Calculated properties

HSE06 hybrid DFT predicts that BaGeN (space group #129) has a calculated band gap of 0.00 eV.

r2SCAN for the defects, against the other code's G0W0 band edges predicts that rock-salt BaO (space group Fm-3m) has a p-type doping limit above G0W0's valence-band top of 0.72 eV and a n-type doping limit below G0W0's conduction-band bottom of -0.63 eV.

r2SCAN meta-GGA predicts that Pt₂CdH₂ (space group #139) has a density of 14.79 g/cm³, an energy above competing phases of 156 meV/atom, a cohesive energy of 3.44 eV/atom and a states at Fermi level of 0.17 per eV per atom.

r2SCAN meta-GGA predicts that RbWCl₆ (space group #15) has a density of 3.60 g/cm³, an energy above competing phases of -11 meV/atom and a cohesive energy of 3.47 eV/atom.

r2SCAN meta-GGA gives Pt₈Ga₇Sn₈Te (space group #216) a formation energy of -0.49 eV/atom.

r2SCAN+rVV10 predicts that MnCd4In8Sn3As16 (space group I-4m2) has a density of 5.60 g/cm³, an energy above competing phases of 42 meV/atom, a cohesive energy of 3.04 eV/atom and a states at Fermi level of 0.14 per eV per atom.

r2SCAN+rVV10 predicts that Cu₂ZnSiSe₂S₂ (space group #5) has a density of 4.78 g/cm³ and an energy above competing phases of 8 meV/atom.

r2SCAN meta-GGA predicts that interstitial Cu in orthorhombic BeSiN2 (space group Pna21) (remark: with one Be atom pushed out of its site) has a binding energy of one added Cu atom of -7.39 eV and a volume that one added Cu atom takes up of 13.3 Å³.